Simulation summary

At the PET-MAD-S 1.6 (machine-learned potential) level, an ultrathin sheet of Hf₃S₈Se₈Sn₄Zr shows an energy of mixing from HfSnS2Se2 and ZrSnS2Se2 as such sheets of -0.422 meV/atom.